DFT results

Compound	Case	Functional	Isosteric heat of adsorption [kJ mol⁻¹]
ATS-type SiO2 at 314 K and 3 bar	SF6 alone	r2SCAN-D4	38.6